MoTi$_{3}$Nb$_{2}$N$_{6}$ (P4/mmm, No. 123); r²SCAN; density of electronic states g(E) within roughly 0.4 eV on either side of the Fermi level 0.501 states/eV per atom
GaSbSeTe$_{2}$, nanosheet; GGA-PBE (remark: doubtful); electron work function 5.22 eV
ordered W$_{0.5}$Mo$_{0.5}$ (Ama2, No. 40), -1.2% axial strain in the [010] direction; EAM (force field); E$_{strain}$ 2.262 meV/atom; applied uniaxial stress (σ > 0 for tension) -3.626 GPa
Al6Te2Se3S (Cm); PBE+D3 (remark: doubtful); effective mass of electrons 0.47 mₑ